Simulation summary

Formula, Symmetry, System, Method, Remark, Result
gallium monoarsenide, "F-43m, #216", "Sn substituting for As at the (111) coherent twin boundary, rotational twin, q = -1, referenced to the corresponding bulk site on the polar fault's low-energy side", HSE06 on r2SCAN geometries (VASP), not checked against measurements; uncertain by about 0.005 eV from the potential step across the fault, site energy at 1.2 Å from the fault center toward the cation face (hexagonal stacking) -0.012 eV; site energy at 2.1 Å from the fault center toward the anion face (cubic stacking) -0.002 eV
InP, F-43m, "Be on In's site at the intrinsic stacking fault on (111), charge -1, relative to its site in the bulk on the polar fault's lower-energy side", r2SCAN (VASP), not checked against measurements; uncertain by about 0.005 eV from the potential step across the fault, site energy at 0.4 Å from the fault center toward the cation face (hexagonal stacking) 0.059 eV; site energy at 3.0 Å from the fault center toward the anion face (hexagonal stacking) 0.042 eV; relative energy of the site with local cubic stacking 3.9 Å from the fault midplane on the cation-face side 0.035 eV; relative energy of the site with local cubic stacking 10.7 Å from the fault midplane on the cation-face side 0.032 eV
gallium monophosphide, "F-43m, #216", "C substituting for P at the (111) coherent twin boundary, rotational twin, q = -1, referenced to the corresponding bulk site on the polar fault's low-energy side", r2SCAN (VASP), not checked against measurements; uncertain by about 0.005 eV from the potential step across the fault, site energy at 1.2 Å from the fault center toward the cation face (hexagonal stacking) 0.040 eV; site energy at 2.0 Å from the fault center toward the anion face (cubic stacking) 0.019 eV; relative energy of the site with local cubic stacking 4.3 Å from the fault midplane on the cation-face side 0.004 eV; site energy at 5.1 Å from the fault center toward the anion face (cubic stacking) 0.002 eV; relative energy of the site with local cubic stacking 7.5 Å from the fault midplane on the cation-face side 0.000 eV
copper, "Fm-3m, #225", "manganese impurity atom on the (100) facet, unreconstructed vicinal (9 -1 1) surface, steps along [011], terrace width 11.4 Å, one Mn per 7.6 Å of step length, relative to Mn substituting for a surface-layer Cu atom at the terrace center", RPBE on rescaled PBEsol geometries, not checked against measurements, "substitutional site energy at a step-edge Cu position 0.09 eV; relative energy of the solute on a first-layer Cu lattice site at the base of the step -0.04 eV; energy of the adatom site at the step, with the extra Cu atom at its bulk chemical potential 0.31 eV; site energy of the solute adsorbed on the terrace, with a bulk reservoir for the extra copper atom 0.79 eV"